{"compound": "AlB5N3P3", "space_group": "Cm", "system": "-1.6% biaxial strain in the (001) plane", "method": "PET-OMAD-S+D3(BJ) (machine-learned potential)", "V/N [A^3/atom]": 11.4}
{"compound": "TaMoS4", "space_group": "P-6m2", "system": "+1.2% biaxial strain in the (0001) plane", "method": "PBE+D3(BJ)", "DOS near E_F (about ±0.2 eV) [states/eV per atom]": 0.394, "strain energy per atom [meV/atom]": 3.721, "mean biaxial stress (tension positive) [GPa]": 2.996}
{"compound": "PbVO₃", "space_group": "P4mm", "system": "AFM stacking of FM (001) layers", "method": "SCAN", "remark": "doubtful: it includes the strain energy of another functional's geometry", "relative energy vs. FM start [meV per V atom]": -0.84}
{"compound": "CuPt-ordered InP₀.₅As₀.₅", "system": "(0001)-plane biaxial strain: -2%", "method": "GFN1-xTB (tight binding)", "remark": "without LO-TO splitting", "highest optical phonon frequency at Γ [cm-1]": 342}